Formula	Case	Method	Remark	Average high-frequency dielectric constant ε∞
tetragonal (P42/nmc) Hf0.5Zr0.5O2 with Mn on 9.38% of the cation sites and compensating vacancies on 4.69% of the O sites	stress-free, one quasi-random Zr15Hf14Mn3O61 cell	r2SCAN meta-GGA	not checked against measurements; the tetragonal cell is distorted, and is tetragonal only on average	4.83
monoclinic (P21/c) Hf0.5Zr0.5O2 with La on 6.25% of the cation sites and P on 6.25% of the cation sites	stress-free, one quasi-random Hf14Zr14La2P2O64 cell	DFT (PBEsol)	not checked against measurements	4.94
tetragonal (P42/nmc) ZrO₂ with Si on 6.25% of the cation sites, the dopants occupying adjacent cation planes in turn, normal to the c axis of the polar phase	variable-cell relaxation to zero stress, Zr₃₀Si₂O₆₄ supercell	DFT (PBEsol)	not checked against measurements	5.47
noncentrosymmetric orthorhombic Pca2₁ polymorph of HfO₂	at the equilibrium lattice parameters	HSE06 hybrid DFT	not checked against measurements	4.42